Calculated properties

formula & space group & system & method & remark & result \\
\hline
amorphous phase of In-Ga-Zn-O with 1:1:2 cation stoichiometry & - & Zn atom (bonded to 4 O at 1.87 to 2.07 Å), defect-free, quenched sample 8 & r2SCAN with semicore states & such values missed their lab check; a learned potential made the glass & quadrupole coupling C_Q of ⁶⁷Zn -25.9 MHz \\
N_O-H complex near the a-Al$_2$O$_3$/a-InGa$_3$Zn$_2$O$_8$ interface & - & 0.2 Å into the amorphous InGa3Zn2O8 from interface 1 & r2SCAN meta-GGA & one site in one model; a nearby site is lower; a lower state of another sort isn't counted; includes a wider rearrangement of the stack; the passivant doesn't stay bonded at the defect; an unsure charge correction; not checked against measurements & binding energy (positive if bound) relative to a free H atom (Fermi level at mid-gap of amorphous InGa3Zn2O8) 3.84 eV \\
monoclinic gallium sesquioxide & - & (Be$_\text{Ga}$ + Ti$_\text{Ga}$) complex, in its lowest form at each charge & HSE06 hybrid DFT & not checked against measurements & relaxation volume (charge +1, Fermi level at the valence band top) -5.6 Å³; relaxation volume (charge +1, Fermi level at the conduction band bottom) 1.8 Å³ \\
aluminium nitride & - & (Ga$_\text{Al}$ + V$_\text{N}$) complex, net spin 0 μB at charge +3 and 1 μB at charge +2 & r2SCAN meta-GGA & - & mass-weighted displacement ΔQ between the charge states (+3/+2) 2.91 amu^½ Å; largest displacement of an atom between the charge states (+3/+2) 0.25 Å \\
lone Ni adatom on 3% biaxially compressed Ru(0001) & - & - & r2SCAN+rVV10 & not checked against measurements & hopping diffusion barrier in the easiest direction 0.213 eV \\
HfZrO4 & Pc & Al on Zr's site next to N on O's site, polar orthorhombic phase, Hf and Zr in alternate (001) planes, charge +3, spin 1/2, on the O site with 1 Hf and 2 Zr at a mean 2.11 Å, about C1 symmetry, nucleus: Hf with 7 O at 2.06 to 2.30 Å, 3.1 Å from the atom with the most spin & r2SCAN on HSE06 geometries & the isotropic part lacks core polarization & isotropic ¹⁷⁷Hf hyperfine coupling a 21.1 MHz; axial ¹⁷⁷Hf hyperfine coupling b (A∥ = a + 2b) 2.89 MHz \\
ferroelectric orthorhombic ZrO$_2$ (space group Pca21) with 1.56% of the anion sites occupied by N and 1.56% by F & - & stress-free, Zr32O62NF cell, uniform polarization reversal with oxygen crossing the cation planes, through Pbcm & r2SCAN+rVV10 & - & volume per cation site (at the transition state) 33.20 Å³; calculated band gap (at the transition state) 4.1 eV \\
gaseous CrCp(CO)(NO) & - & name: carbonyl(cyclopentadienyl)(nitrosyl)chromium & binary-encounter-Bethe (BEB) theory on Hartree-Fock orbitals with an ωB97M-V threshold & not checked against measurements; its ionization threshold is unsure; spin-contaminated & total electron-impact ionization cross section at 50 eV 16.6 Å²; total electron-impact ionization cross section at 70 eV 18.2 Å²; total electron-impact ionization cross section at 100 eV 18.4 Å²; total electron-impact ionization cross section at 200 eV 15.4 Å²; total electron-impact ionization cross section at 500 eV 9.48 Å²; total electron-impact ionization cross section at 1000 eV 5.87 Å² \\
non-crystalline InGaZnO$_4$ & - & O atom (bonded to 1 In, 1 Ga and 2 Zn; to 1 In, 1 Ga and 1 Zn without the defect; 3.97 Å from the defect) at an O vacancy holding two H (charge 0; as one H on metal and a hydroxyl; the missing O was bonded to 3 In; nearest metals In at 2.0 Å, In at 2.2 Å, In at 2.3 Å, Zn at 3.0 Å and In at 3.2 Å) & LAK on r2SCAN geometries & such values missed their lab check; a learned potential made the glass; includes a lasting rearrangement of the glass & quadrupole coupling C_Q of ¹⁷O 3.77 MHz \\
amorphous In-Ga-Zn oxide (In:Ga:Zn = 5:1:6) & - & Zn atom (bonded to 4 O; 3.26 Å from the defect) at interstitial H (charge +1; as a hydroxyl; nearest metals Ga at 2.6 Å, In at 2.7 Å, In at 2.8 Å, In at 2.9 Å and Zn at 3.3 Å) & r2SCAN meta-GGA & not checked against measurements; a learned potential made the glass; without the cell's charged background, about 0.2 eV higher per unit of positive charge; with the core hole its sign may differ & initial-state Zn 1s binding-energy shift (relative to its element's mean in the defect-free film) -0.40 eV; initial-state Zn 1s binding-energy shift (relative to the same atom without the defect) 0.09 eV \\
a-HfO$_2$ on monolayer WSe$_2$ & - & W atom (bonded to 5 Se at 2.49 to 2.53 Å and 2 W at 3.09 to 3.11 Å; 2.5 Å from the defect's centre; 3.1 Å into the monolayer WSe2 from the other interface) at a Se vacancy (charge 0; 1.6 Å into the monolayer WSe2 from the interface) in a stack & PBEsol ΔSCF on HSE06+D3(BJ) geometries & atoms' shifts narrowly missed their lab check; one small model of the interface & core-level W 4f binding-energy shift (relative to the mean line inside the monolayer WSe2 without the defect) 0.07 eV; initial-state part of the W 4f shift (relative to the mean line inside the monolayer WSe2 without the defect) 0.13 eV; final-state (screening) part of the W 4f shift (relative to the mean line inside the monolayer WSe2 without the defect) -0.06 eV \\
W at the coincidence interface between Rh(111) and bilayer graphene & - & one solute atom per 0.81 nm², matched at 13:16 surface cells, rotated by 13.9°, graphene strained by -1.6% and -1.6% & r2SCAN+rVV10 & the same calculation in r2SCAN missed its lab check; an idealized interface, with no sites tried inside the graphene; the host has moments that may be an artifact & Rice-Wang change in the work of separation per solute atom (negative if embrittling) (solute on the graphene fracture surface) 9.36 eV; change in the work of separation per area (solute on the graphene fracture surface) 1.86 J/m² \\
non-crystalline In-Zn oxide of metal composition In:Zn = 1:5 & - & O atom (bonded to 1 In and 3 Zn; 3.28 Å from the defect) at an O vacancy holding one H (charge -1; as H on metal; the missing O was bonded to 1 In and 3 Zn; nearest metals Zn at 1.7 Å, Zn at 1.9 Å, In at 2.1 Å, Zn at 2.6 Å and Zn at 2.9 Å) & LAK on r2SCAN geometries & such values missed their lab check; a learned potential made the glass; it may ionize in a larger cell; metals trap two of the electrons, and in HSE06 such forms are almost never as stable as charge +1 & quadrupole coupling C_Q of ¹⁷O -2.09 MHz \\
zinc-blende Si$_{0.5}$Ge$_{0.5}$ & - & point defect Ni$_\text{Si}$, an ordered alloy, in its lowest form at each charge & HSE06 hybrid DFT & the spin is unsure; not checked against measurements & relaxation volume (charge -1, Fermi level at the valence band top) -3.8 Å³; relaxation volume (charge -1, Fermi level at the conduction band bottom) -1.0 Å³; slope of the formation energy with tensile biaxial strain in the (001) plane (charge -1, Fermi level at the valence band top, minimum over orientations) -89 meV/%; slope of the formation energy with tensile biaxial strain in the (001) plane (charge -1, Fermi level at the valence band top, maximum over orientations) 84 meV/%; slope of the formation energy with tensile strain under uniaxial stress along [110] (charge -1, Fermi level at the valence band top, minimum over orientations) -77 meV/%; slope of the formation energy with tensile strain under uniaxial stress along [110] (charge -1, Fermi level at the valence band top, maximum over orientations) 40 meV/% \\
m-hafnium(IV) oxide & - & (W$_\text{Hf}$ + V$_\text{O}$) complex, on the O site with 4 Hf neighbours at a mean 2.20 Å, net spin 2 μB at charge +2 and 1 μB at charge +1, in a metastable form at charge +2 & DD-r2SCAN & - & transition level above valence band (+2/+1) 3.59 eV; transition level below conduction band (+2/+1) 2.99 eV \\
the aqueous equilibrium [Co(NO3)2(H2O)3] + NO3⁻ ⇌ [Co(NO3)3(H2O)3]⁻ & - & ligand, in any protonation state: nitrate & ωB97M-V/SMD//B3LYP-D4 with 12 explicit outer waters & this method missed its lab check; the method's mean absolute error on like measurements is 2.5 log units & log10 of the binding constant at 25 °C 0.2; standard Gibbs energy of reaction at 25 °C -1.3 kJ/mol \\
m-ZrO$_2$($\bar{1}$11), clean surface & - & etch step *OH + *OH → *O + H2O(g) (H2O forming from OH and a neighbouring OH; once the site has reacted with 2 HF), 1.33 nm² cell & RPBE//r2SCAN+rVV10 & not checked against measurements; the initial surface may have a lower form & activation barrier 1.45 eV; reverse barrier (from the adsorbed products) 0.54 eV \\
hydroxylated α-Al$_2$O$_3$(0001) slab carrying 15.3 bridging OH groups per square nanometer of surface & - & O atom (in a molecule with no bond to the surface; bonded to C and Ir; one of 6 alike) of intact adsorbed Ir(acac)3, coverage 0.73 per nm² & HSE06 ΔSCF on r2SCAN+rVV10 geometries & not checked against measurements & core-level O 1s binding-energy shift (relative to O bonded to C and Ir in gaseous Ir(acac)3) -0.43 eV \\
scandium-doped HfO$_2$ in the polar Pca2_1 phase, Sc on 6.25% of cation sites with compensating V_O on 1.56% of O sites & - & (111) film at -2% biaxial strain, one quasi-random Hf30Sc2O63 cell, uniform polarization reversal through the tetragonal structure & GGA-PBEsol & not checked against measurements; the tetragonal structure is no minimum here, so the path may pass by others & switching barrier 51.2 meV per formula unit; energy of the reversed state relative to the start, with the dopants left in place 2.6 meV per formula unit; spontaneous polarization (half the charge switched along c) 53.9 μC/cm² \\
β-Si$_3$N$_4$(0001) surface with 6.0 NH$_2$ and 6.0 NH groups per nm² & - & etch step (*N)2(*NH)Si(NH2) + HCl(g) + H2O(g) → (*N)2(*NH)SiCl + H2O(g) + NH3(g) (HCl replacing NH2, with H2O as the proton's relay), 1.50 nm² cell & ωB97M-V//r2SCAN+rVV10 with a CCSD(T) cluster correction & r2SCAN+rVV10 missed its lab check on barriers; a higher saddle may lie on the way; the saddle covers only a later part of the step; the saddle covers only part of the step & reverse barrier (from the adsorbed products) 1.72 eV \\
bimolecular oxidative-addition reaction between Pt(CH$_2$CHCH$_2$)$_2$(g) and N$_2$H$_4$(g) producing Pt(CH$_2$CHCH$_2$)$_2$(NH$_2$)$_2$(g) & - & - & ωB97X-D3(BJ) & a species has a lower, rearranged form & reaction entropy at 298 K and 1 bar -169.9 J/(mol K); zero-point contribution to the reaction enthalpy 2.2 kJ/mol \\
pristine molybdenum (110) surface & - & one impact of a neutral 35 eV Ar atom, incident along the normal, aimed at a point 0.1 Å from the highest Mo atom, on a line that passes 0.10 Å from Mo at the top and 1.47 Å from Mo 2.1 Å below the top, slab at 0 K, depths below the host's highest atom, negative above it & r2SCAN molecular dynamics & one trajectory, not a mean & depth of the projectile (at 34.5 fs) -1.62 Å; depth of the projectile (at 44.6 fs) -2.23 Å; depth of the projectile (at 54.7 fs) -2.87 Å; depth of the projectile (at 64.8 fs) -3.50 Å \\
NaCl-type GaN with 25% Zn and 25% Sn substitution on the cation sublattice & - & stress-free, one quasi-random Ga24Zn12Sn12N48 cell & HSE06 on r2SCAN+rVV10 geometries & the same calculation in r2SCAN+rVV10 missed its lab check & energy relative to the wurtzite phase 650.6 meV per formula unit \\
C & Fd-3m & B on C's site next to Si on C's site, charge 0, spin 1/2, about C3v symmetry, nucleus: B with 3 C at 1.54 Å and 1 Si at 1.83 Å, part of the defect and with the most spin & HSE06 hybrid DFT & in a test radical the isotropic part was over 25% off the all-electron value & principal ¹¹B hyperfine value (smallest in size) -5.27 MHz; principal ¹¹B hyperfine value (middle in size) -5.27 MHz; principal ¹¹B hyperfine value (largest in size) 80.7 MHz; core-polarization part of the isotropic ¹¹B hyperfine coupling -38.2 MHz \\